| compound | space group | case | method | result |
|---|---|---|---|---|
| beta-Ga2O3 | C2/m | Fe on Ga's site next to Ge on Ga's site, charge 0, spin 2, on the Ga site with 4 O at a mean 1.84 Å and the Ga site with 6 O at a mean 2.00 Å, about C1 symmetry, nucleus: Ge with 4 O at 1.73 to 1.78 Å, part of the defect, 3.32 Å from the atom with the most spin | HSE06 | ⁷³Ge quadrupolar coupling constant 27.3 MHz; quadrupole asymmetry parameter 0.50; Voronoi atomic spin population ρ 0.003 electrons; integrated p spin density inside the atomic PAW sphere 0.001 electrons; d-orbital spin population in the atom's PAW sphere 0.001 electrons |
| diamond cubic silicon | - | Bi_Si–Fᵢ complex, lowest formation energy configuration for each q | HSE06 | defect relaxation volume for q = 0 22.7 Å^3; rate of change of formation energy with (001) in-plane biaxial tensile strain at charge 0 -175 meV/%; rate of change of the formation energy with uniaxial-stress tensile strain along [110], q = 0, lowest value over orientations -83 meV/%; maximum ∂E_form/∂ε over orientations, uniaxial tension along [110] with lateral relaxation, charge state 0 -80 meV/% |